Calculated properties

single-layer In2S3 with an α-In2Se3-type structure, +1% in-plane biaxial strain, coherent polarization reversal, lattice parameters held fixed by r2SCAN+rVV10 (remark: not checked against measurements) -> switching barrier 32.79 meV per 5-atom cell
MoO2I* on Mo(321) by rev-vdW-DF2 (remark: some starts fell apart, so it may be short-lived) -> vibrational zero-point energy change accompanying adsorption 0.02 eV, total net Bader charge summed over the adsorbate atoms -1.91 e, adsorbate-induced work function change, one adsorbate per 1.11 nm² 0.00 eV, highest adsorbate normal-mode frequency (harmonic approximation) 544 cm⁻¹
one Cd atom on free-standing monolayer h-BN with a V_B + 3 O complex (single B vacancy, 3 rim atoms replaced by O) by r2SCAN+rVV10 (remark: this method missed its lab check) -> binding energy at the global-minimum site with respect to the free atom, positive if bound 0.22 eV, ΔE_TS for atom permeation, referenced to the gas-phase atom 4.31 eV, adsorption energy at the most stable site relative to bulk Cd, negative if more stable than the bulk 1.11 eV, saddle-point energy for Cd permeation through the sheet, relative to bulk Cd 5.64 eV, most favourable site energy, adatom on the perfect sheet taken as zero -0.04 eV, transition-state energy for passing through the sheet, relative to an adatom on the pristine sheet 4.48 eV
aqueous-phase [TeOF(OH)4]−, singlet state, octahedral geometry by ωB97M-V/SMD//B3LYP-D4 with no outer waters -> Wiberg index for the tellurium–fluorine bond 0.40, tellurium–oxo Wiberg bond order (WBO) 0.94, lowest Wiberg index between tellurium and a hydroxo ligand 0.56, highest Wiberg bond index (WBI) between Te and a hydroxide ligand 0.60
gas-phase reaction Ga(vinyl)3 → GaH(vinyl)2 + C2H2 by ωB97M(2)//PBE0-D3(BJ) (remark: not checked against measurements) -> ΔH_rxn at 298 K 165.4 kJ/mol
non-crystalline SiO2 with 4.1 surface OH groups per square nanometer, tetrakis(tert-butoxo)hafnium adsorbed on a full inhibitor layer of bis(dimethylamino)dimethylsilane (bound by SiMe2(NMe2)2 + H* → SiC4H12N* + C2H7N; 2.1 per nm²), 1.45 nm² supercell, gas pressure 10 Pa by transition-state theory on r2SCAN+rVV10 (remark: not checked against measurements; crowded by its periodic images; one patch of a glass that a learned potential made; the slab has a lower form; with estimated vibrations) -> base-10 logarithm of the equilibrium fractional coverage of the intact adsorbate at 250 °C, without reactions -8.7
Si(110) covered with hydrogen except at the reacting site, band of the antisymmetric Si-H stretch of SiH3 bonded to Si (one mode per cell) at the reacting site after the step Si2H6(g) → Si2H5* + H* (at two bonded surface atoms (bare Si and bare Si)), lateral cell size 1.3 nm² by DFT-PBEsol (remark: the product may have lower forms) -> bond length averaged over the stretching bonds 1.498 angstrom
4H-SiC (P63mc) with Sb on 0.781% of the Si sites (3.8×10²⁰ cm⁻³), periodic array of neutral dopants, site beside 4 C (hexagonal), at the undoped r2SCAN lattice, site symmetry 3m, no spin-orbit coupling by TASK on r2SCAN geometries (remark: not checked against measurements; another form is close in energy, and other methods may prefer it) -> doping-induced valence band edge shift (aligned at the host cores) -0.016 eV, unfolded spectral weight of the valence band maximum 100 %, fraction of the valence band edge state on antimony 0.2 %, host-core-aligned shift of the conduction band minimum (CBM) with doping -0.047 eV, band-unfolding weight of the CBM state 97 %, CBM weight on Sb 3.9 %
wurtzite BeO, chlorine incorporated on the oxygen sublattice by DFT-r2SCAN -> Cl–Be nearest-neighbour bond length for charge 0 1.96 angstrom, off-center displacement of Cl (charge state 0) 0.04 angstrom, Cl–Be nearest-neighbour bond length for charge -1 1.95 angstrom, off-center displacement of Cl (charge state -1) 0.04 angstrom
diamond-cubic Ge (Fd-3m), S on Ge's site next to interstitial O, at the measured lattice, charge 0, atom: S with 3 Ge at 2.32 to 2.41 Å and 1 O at 2.91 Å, part of the defect by r2SCAN ΔSCF (remark: such values missed their lab check, which had only other elements; one k-point can split like atoms by about 0.3 eV) -> ΔE_B(S 2p) relative to S_Ge (q = 0) -0.12 eV, initial-state contribution to the S 2p core-level shift relative to substitutional S on the Ge site in charge state 0 -0.21 eV, final-state relaxation contribution to the S 2p BE shift (reference: S on the Ge sublattice at charge 0) 0.09 eV
hydroxylated monoclinic HfO2(-111), with 2.3 terminal OH and 2.3 bridging OH per nm², surface O atom (bonded to 3 Hf, and to Hf of the adsorbate; 1.2 Å below the adsorbate-free surface's top heavy atom) beside reacted HfCl4 (split into Cl3Hf (on Hf and O) and Cl (on Hf)), coverage 0.76 per nm² by HSE06 ΔSCF on r2SCAN+rVV10 geometries (remark: its lab check passed, but had no case like this; other products may be lower) -> O 1s core ionization energy (relative to the vacuum level of the surface with no adsorbate, calibrated using one experimental peak) 535.05 eV, O 1s binding energy shift relative to the substrate peak -0.15 eV
NiO(acac) on Ni(111), acac: acetylacetonate by rev-vdW-DF2 -> minimum Ni(ads)-Ni(surf) bond distance 2.34 angstrom, nearest-neighbour C_ads–Ni_surf distance 2.01 angstrom, nearest-neighbour O_ads–Ni_surf distance 1.88 angstrom, maximum C-C bond length within the adsorbate 1.51 angstrom, longest intra-adsorbate Ni-O bond length 1.94 angstrom, longest intra-adsorbate C-O bond length 1.36 angstrom
reaction Ni(iPr-dad)* → Ni* + iPr-dad* on Al/Ni-terminated NiAl(110), iPr-dad: 1,4-diisopropyl-1,4-diazabutadiene by rev-vdW-DF2 (remark: this method puts whole depositions too far uphill) -> energy change of the surface reaction, each species adsorbed on its own 0.25 eV
OH⁻ attack in aqueous solution that breaks the Si–Si bond of SiF-Si at a (111)-type corner of a ten-atom silicon cage passivated with hydrogen, 3 extra explicit H2O, [etchant] = 1 M, associative pathway by PBE0-D3(BJ)/SMD//B3LYP-D4 (remark: this method missed its lab check; no saddle was found, so a constrained structure stands in for it) -> ΔG(TS2, Si–Si cleavage) vs. separated reactants at 25 °C 15.0 kJ/mol
amorphous InGaZnO4 of low density (4.75 g/cm³), Ga atom (bonded to 5 O at 1.85 to 2.06 Å), defect-free, quenched sample 7 by DFT-r2SCAN (remark: such values missed their lab check; a learned potential made the glass) -> quadrupole interaction constant C_Q of the ⁷¹Ga nucleus 8.0 MHz, electric-field-gradient (EFG) asymmetry η 0.52
aqueous cleavage of the Ge-O bond of Ge(GeH3)3-OH (a cluster model of germanium) by H2O2 (keeping its O-O bond), 3 extra explicit H2O, [etchant] = 1 M, associative pathway by r2SCAN-D4/SMD//B3LYP-D4 (remark: this method missed its lab check) -> ΔG of the reactant complex vs. separated reactants (25 °C) 13.7 kJ/mol, Gibbs free energy of the first transition state (Ge-O bond formation and 2 H transfers) relative to the separated reactants at 25 °C 85.4 kJ/mol, Gibbs free energy of the intermediate (adduct) relative to the separated reactants at 25 °C 83.4 kJ/mol, Gibbs free energy of TS2 (Ge–O bond cleavage with 2 H transfers) relative to the separated reactants at 25 °C 83.7 kJ/mol, ΔG of the product complex vs. separated reactants (25 °C) 13.0 kJ/mol
180° ferroelectric domain wall lying in the (11-20) plane of wurtzite MgTe, armchair wall separating inversion domains by r2SCAN+rVV10 -> d_mean(Mg) inside a domain 2.789 angstrom, mean Mg bond length at the domain wall 2.789 angstrom, mean bond length l_av of Mg at the top of the barrier to domain-wall motion 2.779 angstrom
one HF molecule on free-standing monolayer 1H-MoS2 with one Mo vacancy, in its physisorption well by HSE06-D3(BJ) on r2SCAN+rVV10 geometries -> calculated band gap at Γ for a periodic sheet of 80 atoms 0.89 eV
isolated slab with 6 metal-atom layers built from bulk P42/nmc Hf0.5Zr0.5O2 in the (001) orientation, indexed on a 3.6 × 3.6 × 5.2 Å cell, Hf and Zr in alternate planes, at +1.5% biaxial strain, bare, held to its symmetry by one-shot HSE06 on r2SCAN+rVV10 orbitals and geometries (remark: not checked against measurements; keeps its phase only while its symmetry is held; the k-mesh can miss a band edge) -> electron affinity from the bulk CBM, averaged over both surfaces 3.00 eV
a shorted capacitor of wurtzite Al0.67Sc0.33N (0001) between Pt(111) electrodes, 8 cation planes thick, ordered alloy with zigzag chains of the rarer cation, fcc Pt strained to fit the film, abrupt single-domain model, with Al in place of all the outermost cations at its top interface by spin-polarized r2SCAN+rVV10 on geometries relaxed without spin (remark: not checked against measurements) -> [E(P↑) − E(P↓)]/A 0.15 J/m^2
N dangling bond (backed by two Si) near the interface of nitrided SiO2 on Si0.75Ge0.25(110) strained to Si, 0.3 Å into the amorphous SiO2 from interface 2, total charge +1, reaction: N-H → bare N + H in a nearby bond by HSE06 + transition-state theory with a kT/h prefactor (remark: one path at one site in one model; the bonds that change differ from those named; a carrier stays in the bands, so the reacting atoms have another charge; not checked against measurements) -> lg(k_f/s⁻¹), ZPE-corrected, at 125 °C -25.9, lg(k_f/s⁻¹), ZPE-corrected, at 400 °C -9.8
zinc-blende SiGe (F-43m), Tc on Si's site, an ordered alloy, net spin 1 μB at charge 0 and 0 μB at charge -1 by DD-r2SCAN (remark: such values missed their lab check) -> FWHM at 0 K of the luminescence from electron capture by a centre of charge 0 0.09 eV, emission bandwidth at 0 K for hole capture by a center of charge -1 0.09 eV
SiH3SiHSiH3 adsorbed on the Si-terminated CoSi2(111) surface by optB88-vdW//rev-vdW-DF2 (remark: the same calculation in rev-vdW-DF2 missed its lab check; a bond is so stretched that an adsorbate may be little more than its pieces; some starts fell apart, so it may be short-lived) -> formation energy relative to SiH4(g) and H2(g) -1.25 eV
Be-doped antipolar orthorhombic Pbca Hf0.5Zr0.5O2 with 6.25% Be on the cation sites and 3.12% charge-compensating O vacancies on the O sites, σ = 0, single SQS configuration, Hf15Zr15Be2O62 by HSE06 on r2SCAN+rVV10 geometries (remark: not checked against measurements) -> calculated band gap E_g (counting any defect levels) 5.41 eV
polar orthorhombic (Pca21) Hf0.5Zr0.5O2 with Al on 6.25% of the cation sites, compensating vacancies on 1.56% of the O sites and uncompensated vacancies on 1.56% of the O sites, stress-free, one quasi-random Hf15Zr15Al2O62 cell, uniform polarization reversal through the tetragonal structure by r2SCAN+rVV10 (remark: this method missed its lab check; the tetragonal structure is distorted; real films switch at far lower fields) -> forward intrinsic coercive field (maximum-slope estimate from the switching path) 11.6 MV/cm, intrinsic E_c from the steepest slope of the path (backward) 4.3 MV/cm
amorphous In-Ga-Zn-O (In:Ga:Zn = 1:1:2), Zn atom (neighbours O at 1.92, 2.12 and 2.13 Å; H at 1.72 Å; nearest metal Zn at 2.97 Å; 1.72 Å from the defect) at an O vacancy holding one H (charge -1; as H on metal; the missing O was bonded to 2 In and 2 Zn; nearest metals In at 1.7 Å, Zn at 1.9 Å, Zn at 2.0 Å, Zn at 2.6 Å and Zn at 3.3 Å) by DFT-r2SCAN (remark: not checked against measurements; a learned potential made the glass; it may ionize in a larger cell; metals trap two of the electrons, and in HSE06 such forms are almost never as stable as charge +1; includes a lasting rearrangement of the glass; without the cell's charged background, about 0.2 eV higher per unit of positive charge; with the core hole its sign may differ) -> Zn 1s binding energy shift in the initial-state approximation, relative to the Zn mean in the pristine film 0.22 eV, initial-state Zn 1s core-level shift (CLS) from the same atom's binding energy in the pristine structure 0.18 eV
a free-standing (001) film of 6 cation layers cut from polar orthorhombic (Pca21) ZrO2, polar axis c, with 1 H2O taken up on each face per 27 Å² cell, faces named by its polarization as cut by one-shot HSE06 on r2SCAN+rVV10 orbitals and geometries (remark: not checked against measurements; the film left that phase as it relaxed, and what it became depends on the search; sensitive to the arrangement of H; the k-mesh can miss a band edge) -> ionization potential E_vac − E_VBM at the positively polarized surface 7.80 eV, E_vac − E_VBM at the negative polar surface 7.90 eV, E_vac − E_CBM at the positive polar face 2.35 eV, P− surface electron affinity 2.45 eV, calculated band gap E_g (counting any surface states) 5.45 eV
rutile TiO2 (P4_2/mnm, #136), magnesium in an interstitial position by DFT-r2SCAN -> magnesium Bader net charge at a total defect charge of +2 1.73 e
gas-phase reaction GaEt → Ga + Et by PBE0-D3(BJ) -> Ga-C bond length to the leaving ligand in the reactant 2.038 angstrom, total Mayer-Wiberg bond order to the leaving ligand 0.89, relaxed force constant of the dissociating bond 165 N/m, net charge on the dissociating ligand in the undissociated reactant from Bader analysis -0.50 e, ΔE_elec for dissociation into unrelaxed fragments 274 kJ/mol
Y-doped rocksalt GaN with 41.7% of the cation sites substituted, σ = 0, single SQS configuration, Ga28Y20N48 by HSE06 on r2SCAN+rVV10 geometries (remark: not checked against measurements) -> VBM relative to wurtzite, aligned at the anions 0.53 eV, ΔE_c relative to wurtzite (anion-aligned) 0.15 eV
reaction TaBr* → Ta* + Br* on N-terminated ε-TaN(10-11) by harmonic transition-state theory on r2SCAN+rVV10//rev-vdW-DF2 (remark: the same calculation in rev-vdW-DF2 missed its lab check on barriers) -> 200 °C forward rate constant, log10(k/s⁻¹) 6.0, 300 °C forward rate constant, log10(k/s⁻¹) 7.2, 400 °C forward rate constant, log10(k/s⁻¹) 7.9, log10 of the reverse reaction rate per site in s⁻¹ at unit coverages and 300 °C 11.2
H2 adsorbed on bare AlN(10-10), coverage 1.08 per nm², reacted: split into H (on N) and H (on Al), 1 H-H bond opened by r2SCAN+rVV10 (remark: not checked against measurements; other products may be lower) -> E_ads for reactive adsorption from the gas phase (negative if exothermic) -1.37 eV